Computed values

With HSE06//r2SCAN+rVV10, we obtain for OH-covered Si(111), one OH per surface Si, after OH→F exchange of 7.8 groups per nm² (cell area 1.15 nm²) (remark: r2SCAN+rVV10 missed its lab check on level shifts) a shift of the vacuum level from the unmodified surface (against the potential deep in the slab) of 2.31 eV.
Calculations on Cl<sub>C</sub>–As<sub>Si</sub> in 4H-silicon carbide (C(h) and Si(h) sites, M = 1 μB (q = +1) and 0 μB (q = 0)) with DD-r2SCAN (remark: depends on the cell's size) yield a transition level above valence band (+1/0) of 2.73 eV and a transition level below conduction band (+1/0) of 0.78 eV.
Calculations on vacancy-mediated migration of Pt in copper dialuminide (CuAl<sub>2</sub>) [I4/mcm, no. 140] (starting from Pt_Al + V_Al, lowest-energy pair with Pt moved to the Cu site) with RPBE on r2SCAN geometries (remark: not checked against measurements; activation energies built on it missed their lab check) yield a migration barrier (along [001]) of 0.87 eV, a upper bound on the migration barrier (in all three dimensions) of 0.98 eV and a top of the highest hop in which the guest moves (above the lowest guest-vacancy pair) of 0.88 eV.
Calculations on a Ti<sub>i</sub> center in zinc blende gallium arsenide (charge +2, spin 1, about C3v symmetry, nucleus: Ga with 4 As at 2.44 to 2.46 Å, 6.21 Å from the atom with the most spin, mean of 3 alike) with DD-PBE0 on HSE06 geometries yield a net spin on the atom (in its Voronoi cell) of 0.001 electrons.
With PBEsol, we obtain for Gd-doped polar orthorhombic Hf<sub>0.75</sub>Zr<sub>0.25</sub>O<sub>2</sub> (Pca2₁) with Gd on 6.25% of cation sites and charge-compensating vacancies on 1.56% of O sites (zero stress, one Hf<sub>23</sub>Zr<sub>7</sub>Gd<sub>2</sub>O<sub>63</sub> special quasirandom structure (SQS)) (remark: not checked against measurements) a mean optical permittivity of 5.16.
Calculations on the band of the symmetric C-H stretch of CH3 bonded to N (mixed with the C-H stretch of CH3 bonded to N; the lower in wavenumber of 2 such; 4 modes per cell) at the reacting site after the step N-H* + Hf(NMe2)4 → N-Hf(NMe2)3* + HNMe2 on a-Si<sub>3</sub>N<sub>4</sub> with NH<sub>2</sub> and NH surface densities of 4.3 and 4.3 nm⁻² (simulation cell of 1.2 nm²) with rev-vdW-DF2 (remark: such values missed their lab check in r2SCAN+rVV10; one small patch, and a learned potential made the glass; the product may have lower forms) yield a harmonic wavenumber (intensity-weighted mean) of 2837 cm-1.
Calculations on gaseous ZrCl3(O2CH) (name: trichloro(formato)zirconium) with G0W0@ωB97X-D3(BJ)//ωB97X-D3(BJ) (remark: not checked against measurements) yield a binding energy of occupied level 7 (counted from the highest, with levels of like energy grouped) of 13.0 eV, a binding energy of occupied level 8 (counted from the highest, with levels of like energy grouped) of 13.3 eV, a binding energy of occupied level 9 (counted from the highest, with levels of like energy grouped) of 13.5 eV, a binding energy of occupied level 10 (counted from the highest, with levels of like energy grouped) of 13.8 eV, a binding energy of occupied level 11 (counted from the highest, with levels of like energy grouped) of 16.8 eV and a binding energy of occupied level 12 (counted from the highest, with levels of like energy grouped) of 17.7 eV.
With r2SCAN, we obtain for an O atom (bonded to 3 Ga; 2.49 Å from the defect) at an O vacancy holding one H (charge +1; as H on metal; the missing O was bonded to 2 In and 1 Ga; nearest metals Ga at 1.9 Å, In at 2.1 Å, In at 2.4 Å, Ga at 3.0 Å and In at 3.1 Å) in In-Ga-O in the amorphous phase (In:Ga at. ratio 2:1) (remark: not checked against measurements; a learned potential made the glass; without the cell's charged background, about 0.2 eV higher per unit of positive charge; with the core hole its sign may differ) an initial-state O 1s binding-energy shift (relative to its element's mean in the defect-free film) of 0.55 eV and an initial-state O 1s binding-energy shift (relative to the same atom without the defect) of 0.10 eV.
Calculations on the reaction H2(g) → H* + H* (dissociative adsorption; H goes to the N rest atom and H to the In adatom) at an adatom and the nearest rest atom (bare In and bare N) on InN(000-1)-(2×2)-In_ad, clean surface (surface supercell of 1.30 nm²) with transition-state theory on r2SCAN+rVV10 (remark: this method missed its lab check on barriers) yield a log10 of the rate of crossing the barrier in s⁻¹ (from the gas at 1 Torr, per free site, 400 °C) of 2.6, a log10 of the rate of crossing the barrier in s⁻¹ (from the gas at 1 Torr, per free site, 550 °C) of 2.8 and a log10 of the rate of crossing the barrier in s⁻¹ (from the gas at 1 Torr, per free site, 700 °C) of 3.0.
Calculations on BAs (F-43m) with Si on 1.56% of the As sites (5.7×10²⁰ cm⁻³) (periodic array of neutral dopants, at the undoped r2SCAN lattice, no spin-orbit coupling) with HSE06 on r2SCAN geometries (remark: not checked against measurements) yield a shift of the valence band edge on doping (aligned at the host's cores) of 0.095 eV, a spectral weight kept by the valence band edge of 98 %, a share of the valence band edge on Si of 1.7 %, a shift of the conduction band edge on doping (aligned at the host's cores) of 0.035 eV, a spectral weight kept by the conduction band edge of 100 % and a share of the conduction band edge on Si of 0.5 %.
Calculations on an O atom (bonded to 1 In and 2 Ga; 3.34 Å from the defect) at an O vacancy holding two H (charge +2; as one H on metal and a hydroxyl; the missing O was bonded to 3 Ga; nearest metals Ga at 1.8 Å, Ga at 2.3 Å, Ga at 2.7 Å, Ga at 3.0 Å and Ga at 3.0 Å) in In-Ga-O in the amorphous phase (In:Ga at. ratio 1:2) with LAK on r2SCAN geometries (remark: such values missed their lab check; a learned potential made the glass) yield a quadrupole coupling C_Q of ¹⁷O of 4.83 MHz.
With HISS, we obtain for interstitial B in BN [F-43m] (net spin 0 μB at charge +1 and 1 μB at charge 0, in a metastable form at charge 0) (remark: such values missed their lab check) an emission width at 0 K (electron capture at charge +1) of 0.47 eV and an emission width at 0 K (hole capture at charge 0) of 0.75 eV.